a-La20Al20O60, carbon-on-oxygen substitution, mean value for the sites sampled | HSE06 (remark: this method missed its lab check; a learned potential made the glass) | E_t − E_V, vertical transition 0 → +1: 2.06 eV | vertical charge transition level below the CBM, charge 0 to +1: 3.21 eV | E_t − E_V, vertical transition -1 → 0: 1.91 eV | vertical charge transition level below the CBM, charge -1 to 0: 3.36 eV | E_t − E_V, vertical transition -1 → -2: 4.73 eV | vertical charge transition level below the CBM, charge -1 to -2: 0.53 eV
a-Hf33.33O66.67, electrons trapped by the film itself, mean value for the sites sampled | HSE06 (remark: this method missed its lab check; a learned potential made the glass) | E_t − E_V, vertical transition -1 → 0: 3.76 eV | vertical charge transition level below the CBM, charge -1 to 0: 1.89 eV | E_t − E_V, vertical transition -2 → -1: 3.82 eV | vertical charge transition level below the CBM, charge -2 to -1: 1.83 eV
a-Hf16.67Si16.67O66.67, gadolinium-on-hafnium substitution, mean value for the sites sampled | HSE06 (remark: this method missed its lab check; a learned potential made the glass) | E_t − E_V, vertical transition 0 → -1: 2.98 eV | vertical charge transition level below the CBM, charge 0 to -1: 2.95 eV
a-Al40O60, manganese-on-aluminum substitution, mean value for the sites sampled | HSE06 (remark: this method missed its lab check; a learned potential made the glass; only 3 of 6 sites gave a value) | E_t − E_V, vertical transition +2 → +1: 1.59 eV | vertical charge transition level below the CBM, charge +2 to +1: 3.95 eV
a-Y40O60, ytterbium-on-yttrium substitution, mean value for the sites sampled | HSE06 (remark: this method missed its lab check; a learned potential made the glass; often inside a band) | E_t − E_V, vertical transition 0 → -1: 5.54 eV | vertical charge transition level below the CBM, charge 0 to -1: -0.34 eV
a-Ta28.57O71.43, cadmium-on-tantalum substitution, mean value for the sites sampled | HSE06 (remark: this method missed its lab check; a learned potential made the glass; only 1 of 6 sites gave a value) | E_t − E_V, vertical transition -2 → -1: 0.26 eV | vertical charge transition level below the CBM, charge -2 to -1: 4.63 eV
a-Si40N40O20, ruthenium-on-silicon substitution, mean value for the sites sampled | HSE06 (remark: this method missed its lab check in oxides; a learned potential made the glass) | E_t − E_V, vertical transition -2 → -1: 2.76 eV | vertical charge transition level below the CBM, charge -2 to -1: 1.92 eV
amorphous Nb2O5, interstitial Ag, mean over sites | HSE06 (remark: this method missed its lab check; a learned potential made the glass; often inside a band) | E_t − E_V, vertical transition +1 → +2: 0.06 eV | vertical charge transition level below the CBM, charge +1 to +2: 4.22 eV
a-La40O60, manganese-on-lanthanum substitution, mean value for the sites sampled | HSE06 (remark: this method missed its lab check; a learned potential made the glass) | E_t − E_V, vertical transition +2 → +1: 2.51 eV | vertical charge transition level below the CBM, charge +2 to +1: 2.24 eV | E_t − E_V, vertical transition +1 → 0: 3.53 eV | vertical charge transition level below the CBM, charge +1 to 0: 1.23 eV | E_t − E_V, vertical transition 0 → -1: 4.42 eV | vertical charge transition level below the CBM, charge 0 to -1: 0.34 eV
a-Si42.86N57.14, bismuth-on-silicon substitution, mean value for the sites sampled | HSE06 (remark: this method missed its lab check in oxides; a learned potential made the glass; only 1 of 6 sites gave a value) | E_t − E_V, vertical transition -1 → -2: 4.77 eV | vertical charge transition level below the CBM, charge -1 to -2: -0.33 eV
a-Hf18.18Si18.18O45.45N18.18, manganese-on-silicon substitution, mean value for the sites sampled | HSE06 (remark: this method missed its lab check in oxides; a learned potential made the glass) | E_t − E_V, vertical transition -2 → -1: 0.88 eV | vertical charge transition level below the CBM, charge -2 to -1: 3.50 eV
a-Zn20Sn20O60, zirconium-on-tin substitution, mean value for the sites sampled | HSE06 (remark: this method missed its lab check; a learned potential made the glass) | E_t − E_V, vertical transition +1 → 0: 2.04 eV | vertical charge transition level below the CBM, charge +1 to 0: 0.46 eV
a-Zr18.18Al18.18O63.64, silicon-on-aluminum substitution, mean value for the sites sampled | HSE06 (remark: this method missed its lab check; a learned potential made the glass; only 3 of 6 sites gave a value) | E_t − E_V, vertical transition -1 → 0: 1.70 eV | vertical charge transition level below the CBM, charge -1 to 0: 3.65 eV
a-InGaZnO₄, As substitutional on Ga (As_Ga), arithmetic mean over sites | HSE06 (remark: this method missed its lab check; a learned potential made the glass; only 2 of 6 sites gave a value) | E_t − E_V, vertical transition +1 → 0: 2.95 eV | vertical charge transition level below the CBM, charge +1 to 0: -0.22 eV
amorphous ZrO2, Os on Zr's site, mean over sites | HSE06 (remark: this method missed its lab check; a learned potential made the glass) | E_t − E_V, vertical transition +2 → +1: 2.81 eV | vertical charge transition level below the CBM, charge +2 to +1: 2.40 eV | E_t − E_V, vertical transition +1 → +2: 0.37 eV | vertical charge transition level below the CBM, charge +1 to +2: 4.84 eV | E_t − E_V, vertical transition +1 → 0: 3.50 eV | vertical charge transition level below the CBM, charge +1 to 0: 1.71 eV
a-Ti33.33O66.67, missing oxygen atom, mean value for the sites sampled | HSE06 (remark: this method missed its lab check; a learned potential made the glass; only 1 of 12 sites gave a value) | E_t − E_V, vertical transition +2 → +1: 4.21 eV | vertical charge transition level below the CBM, charge +2 to +1: 0.06 eV | E_t − E_V, vertical transition -1 → 0: 2.96 eV | vertical charge transition level below the CBM, charge -1 to 0: 1.23 eV